Computed values

1. CNTi2 (1 1 0) (P4/mmm), 6.4 Å thick layer: DFT-r2SCAN mean density of states in a window of roughly ±0.2 eV centred on EF 0.288 states/eV per atom
2. MoW2S6 (Cm): r²SCAN+D3(BJ) avg. interlayer spacing 6.165 Å
3. NaBi3 (P63/mmc), (0001) surface, 5.6 Å film: PET-MAD-S 1.6 (machine-learned potential) surface energy 0.24 J/m2
4. Sn2Sb2Se5 (Cm), (010) surface, 5.9 Å film: DFT-PBE conduction band minimum below the vacuum level 3.64 eV
5. potassium aurate (P2_1/c): WC me* 0.81 m_e
6. indium(III) arsenide, (110) surface slab, thickness ≈ 9 Å, Sb substituted for the outermost As: DFT-PBEsol average nearest-neighbour interatomic distance 2.652 Å, thickness d from the bottommost to the topmost atom 7.530 Å, dNN between a substituted site and the rest of the film 2.764 Å
7. Li3NaSe4Ti (P-43m): DFT-PBE E_f -1.21 eV per atom
8. Al4SSeTe2, 2D slab: DFT-r2SCAN (remark: doubtful) conduction band minimum below the vacuum level 3.65 eV
9. S4Se2SnTaZr, 2D slab: DFT (LDA) mean density of states in a window of roughly ±0.4 eV centred on EF 0.278 states/eV per atom
10. Ba2Ca15Sr (C2/m): MACE-MPA-0 (machine-learned potential) G_VRH 7.03 GPa, Hill-averaged Young's modulus 18.37 GPa, maximum zone-centre vibrational frequency of the computational cell 138.1 1/cm, formation energy referenced to the C2/m phases of SrCa5 and BaCa5 -0.215 meV/atom, Voigt-Reuss-Hill Poisson ratio ν_VRH 0.306, polycrystalline longitudinal sound velocity 3.571 km/s
11. ε-zirconium dihydride, neutral Zr monovacancy, supercell size: 24 atoms: DFT-PBEsol mean density of states in a window of roughly ±0.4 eV centred on EF 0.245 states/eV per atom
12. PbSe2Ta (11-20) (P-6m2), 3.4 Å thick layer: r²SCAN+rVV10 (remark: doubtful) mean density of states in a window of roughly ±0.2 eV centred on EF 0.529 states/eV per atom